CdScAsSe (space group R3m, rhombohedral) was studied in DD-PBE0, where its computed energy gap equals 2.42 eV.

Within r²SCAN, Cu4InAu3Sn4 intermetallic (space group I-42m, tetragonal) is found to have a computed energy gap of 0.00 eV.

Within revPBE0, yttrium scandium niobium oxide (YScNb2O8) (space group I-4, tetragonal) is found to have a computed energy gap of 5.88 eV.

Within HSE06, Ca3NBi (space group P6_3/mmc, hexagonal) (on the lattice of Ca3NSb) is found to have a computed energy gap of 0.99 eV.

Sr2Sn4Sb3As (space group Cm) was studied in r²SCAN, where its computed energy gap equals 0.22 eV.

Within HSE06, gallium aluminum arsenide (GaAl2As3) (space group P3m1, trigonal) (+2.4% biaxial strain in the (11-20) plane) is found to have a computed energy gap of 1.58 eV.

Within PBEsol, LaCu4In intermetallic (space group F-43m, cubic) (remark: doubtful: the gap is so narrow that the bands may be crossed or inverted) is found to have a computed energy gap of 0.03 eV.

Within HISS, CuAl3P2Te2 (space group P-4m2, tetragonal) is found to have a computed energy gap of 1.60 eV.

GeSe (space group I4/m, tetragonal) was studied in r²SCAN, where its computed energy gap equals 1.16 eV. As measured, GeSe (orthorhombic distorted rocksalt, Pnma) has a band gap of 1.1 eV.

Within r2SCAN+SOC, Mg2Pb3S3Se2 (space group R-3m) is found to have a computed energy gap of 0.52 eV.

AuPd2In3 intermetallic (space group P4/mmm, tetragonal) was studied in rVV10, where its computed energy gap equals 0.00 eV.

MgYNi2Ga2 intermetallic (space group C2/m, monoclinic) was studied in r²SCAN, where its computed energy gap equals 0.00 eV.

SrMgLaIn intermetallic (space group P4mm, tetragonal) was studied in r²SCAN, where its computed energy gap equals 0.00 eV.

strontium magnesium selenide (Sr2MgSe3) (space group Immm, orthorhombic) (on the lattice of Ca2MgSe3) was studied in revM06, where its computed energy gap equals 4.33 eV.

Within AM05, HgCd4Se4Te (space group Imm2) (remark: doubtful: the gap is so narrow that the bands may be crossed or inverted) is found to have a computed energy gap of 0.06 eV.

C (space group Fd-3m, cubic) (+3% shear strain between [110] and [001]) was studied in SCC-DFTB (tight binding), where its computed energy gap equals 6.45 eV. Measurements on unstrained C (diamond, Fd-3m) find a band gap of 5.5 eV (300 K).

Ti2InB2 (space group Cmmm) was studied in r2SCAN-L, where its computed energy gap equals 0.00 eV.

Within HISS, RuIn3 (space group P42/mnm) (+0.8% uniaxial strain along [110]) is found to have a computed energy gap of 0.57 eV.

Within PBEsol+DMFT, Pd4NiAu intermetallic (space group P4/mmm, tetragonal) is found to have a computed energy gap of 0.00 eV.

SrMgCd5 intermetallic (space group I-4m2, tetragonal) was studied in OFR2, where its computed energy gap equals 0.00 eV.

Within HSE06, Na2HgSiSe4 (space group I-42m, tetragonal) is found to have a computed energy gap of 1.58 eV.

monoclinic As2Se3 (space group P21/c) (+2.25% biaxial strain in the (010) plane, other dimensions held) was studied in rVV10, where its computed energy gap equals 1.09 eV. When unstrained As2Se3 (P21/c) is measured, the band gap is 2.1 eV (crystalline).

Within SCAN0, Cd2Hg2SeTe3 (space group P3m1, trigonal) is found to have a computed energy gap of 1.02 eV.

ReMoS3Te (space group P3m1, trigonal) was studied in HSE06+D3(BJ), where its computed energy gap equals 0.00 eV.